Simulation summary

formula	space group	system	functional	result
monoclinic ordered Si0.5Ge0.375Sn0.125	Pm	-	GGA-PBEsol	ΔEf 0.1 eV/atom
CSi3	P3m1	B substituting for Si (next to 1 C), 1 in 27	rev-vdW-DF2	DOS within ~0.4 eV of EF 0.150 states/eV per atom